DFT results

We ran r2SCAN+U on orthorhombic AgMg3Fe2O4(BO3)2 in Pbam, No. 55 and found that its max. atomic moment is 4.01 μ_B, its μ_0M is 0.00 T and its energy change from FM to the most stable non-FM ordering is -6 meV per magnetic atom.
When Co2IBr3 in C2 is calculated with r2SCAN+U, the max. atomic moment is 2.58 μ_B, the μ_0M is 0.00 T and the energy change from FM to the most stable non-FM ordering is -25 meV per magnetic atom.
We ran r2SCAN meta-GGA on HfTiMn4 in R3m and found that its max. atomic moment is 2.84 μ_B, its μ_0M is 0.52 T and its Fermi-level spin polarization magnitude is 38 %.
We ran r2SCAN meta-GGA on Mn2FeRu in P4/mmm and found that its max. atomic moment is 3.63 μ_B, its μ_0M is 0.72 T, its Fermi-level spin polarization magnitude is 47 % and its energy change from FM to the most stable non-FM ordering is -215 meV per magnetic atom.